Calculated properties

r2SCAN+rVV10//rev-vdW-DF2 predicts that the dissociation step *CHCHCHC(C)C → *CHCHCH + *CCC on the (111) facet of NiSi terminated by both Ni and Si (remark: not checked against measurements) has a ΔE of reaction with adsorbates at infinite separation of -0.75 eV.
DFT-r2SCAN gives tetragonal Pd2LaSi2 in I4/mmm (remark: not checked against measurements) an open-sheet share of the Fermi surface area of 74 % and a relative Fermi surface area of closed hole-like pockets of 26 %.
DD-PBE0 on HSE06 geometries gives the W_i defect in diamond cubic Si (charge +1, spin 1/2, about C3v symmetry, nucleus: Si with 4 Si at 2.35 to 2.36 Å, 4.53 Å from the atom with the most spin, mean of 3 alike) (remark: sensitive to the k-mesh) a Voronoi spin population of the atom of 0.004 electrons.
DFT-r2SCAN gives an additional aluminum atom in the amorphous Ni50Zr50 matrix (seeded in the largest open-volume sites and relaxed, site-averaged) (remark: this method missed its lab check; a learned potential made the glass; single hops understate the barrier to diffusion) a lowest single-hop migration barrier of 1.02 eV.
ωB97M-V//ωB97X-D3(BJ) predicts that the gas-phase dissociation RhCp(PMe3)⁺ → Rh(PMe3)⁺ + Cp (remark: not checked against measurements) has a dissociation energy D_0 of 3.32 eV.
PBE0-D3(BJ)//ωB97X-D3(BJ) gives the gas-phase ion-pair formation e⁻ + Ir(NMe2)2 → Ir(NMe2)⁺ + NMe2⁻ + e⁻ (remark: not checked against measurements; a ground state's spin is unsure) a thermochemical threshold Eth(0 K) of 10.21 eV.
LAK ΔSCF on r2SCAN geometries gives an O atom (neighbours Zn at 2.09 Å (which has 3 O), In at 2.12 Å (5 O), In at 2.15 Å (6 O), In at 2.20 Å (6 O); 2.58 Å from the defect) at an O vacancy holding one H (charge +1; as H on metal; the missing O was bonded to 1 In, 1 Ga and 2 Zn; nearest metals Zn at 1.8 Å, Zn at 2.1 Å, In at 2.5 Å, Ga at 2.9 Å and Zn at 3.4 Å) in amorphous In-Ga-Zn oxide (In:Ga:Zn = 4:2:3) (remark: not checked against measurements; a learned potential made the glass; without the cell's charged background, about 0.2 eV higher per unit of positive charge) an EB(O 1s) − ⟨EB(O 1s, defect-free film)⟩ of 0.12 eV.
transition-state theory on r2SCAN+rVV10 gives the reaction Si-N + H2O → Si-OH + H-N of one molecule with one Si-N bond in hydrogenated amorphous silicon carbonitride (SiCN:H) with 21% H (modelled as Si46N32C26H28) (at one 1.79 Å bond picked as typical, with the attacked Si bonded to 4 N, and the leaving N to 3 Si at angles of 115° and 124° to the bond) (remark: not checked against measurements; the glass is a bond-switching model; other bonds change too; this glass's gap and easiest reactions may be those of defects; may be several orders of magnitude too high; includes the molecule's move from another atom, where it may react more easily; no tunnelling or back reaction) an intrinsic rate constant at 25 °C with the molecule in place at the bond (log10 of the value in s⁻¹) of -10.2.
ωB97M-V/SMD//B3LYP-D4 with no outer waters gives the aqueous conversion of [Ru(C4H3O6)(H2O)3] (octahedral, doublet, ligand bound by 1 alcohol O and 2 carboxyl O, protonated at alcohol O) to [Ru(C4H4O6)(OH)(H2O)3] (octahedral, doublet, ligand bound by 1 alcohol O and 1 carboxyl O, protonated at alcohol O and carboxyl O) (balanced by liquid water; ligand, in any protonation state: L-tartrate) (remark: not checked against measurements) a ΔG° at 25 °C of 26.6 kJ mol⁻¹.
RPBE on rescaled r2SCAN geometries predicts that a free-standing 0.21 nm thick (0001) film of Ru in P63/mmc (1 atomic layer) (remark: not checked against measurements) has a formation energy per atom relative to the parent bulk crystal at 0 K of 2.248 eV/atom and a (E − E_bulk)/A at 0 K (A the nominal surface area) of 2.78 J m⁻².
r2SCAN+rVV10 gives dysprosium-doped Hf0.5Zr0.5O2, antipolar orthorhombic phase (Pbca), 18.8% of cation sites doped, 4.69% of oxygen sites vacant as compensation (fully relaxed, single Hf13Zr13Dy6O61 SQS) (remark: not checked against measurements; the polar phase is strongly distorted; a more distorted form of the stress-free polar phase is lower; the antipolar phase is strongly distorted; a more distorted form of the stress-free antipolar phase is lower) an energy above the polar orthorhombic phase (Pca2_1) of -23.0 meV per formula unit.
HSE06-D3//r2SCAN+rVV10 gives thiophene adsorbed on hydroxylated anatase TiO2(001), with 4.7 terminal OH per nm² (coverage 0.78 × 10¹⁴ cm⁻², molecular state) (remark: not checked against measurements; the real surface's reconstruction is left out) an electronic adsorption energy ΔE_ads, exothermic negative of -0.71 eV.
ωB97M-V//ωB97X-D3(BJ) predicts that the gas-phase dissociation GeH3(NMe2)⁺ → GeH3⁺ + NMe2 (remark: not checked against measurements) has a dissociation energy D_0 of 3.16 eV.
transition-state theory on rev-vdW-DF2//r2SCAN+rVV10 predicts that the reaction O-H* + hexyne → O-(hexyne·H)* (hexyne = 3-hexyne) on methyl-terminated amorphous SiO2 with residual OH (2.8 Si-CH3 and 1.4 OH per nm²), a model of SiOCH (A = 1.45 nm², P = 10 Pa) (remark: this method missed its lab check on sticking probabilities; one patch of a glass that a learned potential made; the slab may have a lower form) has a log10 of the site-normalised net rate (s⁻¹) at 150 °C, parallel reactions not considered of -14.5, a log10 of the site-normalised net rate (s⁻¹) at 250 °C, parallel reactions not considered of -11.9, a log10 of the site-normalised net rate (s⁻¹) at 350 °C, parallel reactions not considered of -10.2 and a log10 of the site-normalised net rate (s⁻¹) at 450 °C, parallel reactions not considered of -8.8.
scalar-relativistic r2SCAN gives an isolated pair of neutral Hf and Au atoms (lowest electronic state found, positive if the Au end is positive) a dipole moment at a separation of 1.6 Å of -2.24 D, a dipole moment at a separation of 1.8 Å of 0.92 D, a dipole moment at a separation of 2 Å of 0.58 D and a dipole moment at a separation of 2.2 Å of 0.17 D.
PBE0-D3(BJ)/SMD//B3LYP-D4 gives the cleavage of the Si-O bond in the hydrogen silsesquioxane model cluster SiH2(OH)-OSiH3 by aqueous H3PO4 (3 added explicit waters, c(etchant) = 1 mol/L, associative path instead of the lowest path located) (remark: this method missed its lab check) a free energy of activation ΔG_act (25 °C, max. rise from reactants or any prior minimum) of 63.3 kJ mol⁻¹.